C1 F1 La1 O3 [P-62m, No. 189]
functional: DFT (PBEsol)
formation energy: -2.80 eV/atom

F5 In1 Ti1 [Imm2, No. 44], (010) surface, film thickness 13.4 Å
functional: DFT (PBEsol)
ionization energy: 6.65 eV